Within HSE06 on r2SCAN geometries, an O atom (bonded to 1 In, 1 Ga and 2 Zn; 3.91 Å from the defect) at interstitial H (charge -1; as a hydroxyl; nearest metals Ga at 2.2 Å, Zn at 2.3 Å, Ga at 2.7 Å, Ga at 2.7 Å and In at 3.0 Å) in amorphous-phase InGaZnO4 (remark: such values missed their lab check; a learned potential made the glass; metals trap two of the electrons, and in HSE06 such forms are almost never as stable as charge +1) is found to have a ¹⁷O C_Q of -2.48 MHz.